First-principles data

- amorphous phase of InGaZnO4 (3 K/ps quench), Ga atom (bonded to 4 O; 2.40 Å from the defect) at interstitial H (charge -1; as a hydroxyl; nearest metals Ga at 2.4 Å, Zn at 2.6 Å, Ga at 2.6 Å, In at 2.7 Å and In at 2.9 Å): HSE06 on r2SCAN geometries (remark: such values missed their lab check; a learned potential made the glass; metals trap two of the electrons, and in HSE06 such forms are almost never as stable as charge +1; includes a lasting rearrangement of the glass) quadrupole coupling C_Q of ⁷¹Ga -11.1 MHz